First-principles data

formula; symmetry; theory; remark; excess enthalpy over a mechanical mixture of I4mm BaAg₃In and I4mm BaCu₃In [meV/atom]
BaCuAg₂In; I4mm; SCAN+rVV10; doubtful: it includes the strain energy of another functional's geometry; 11.97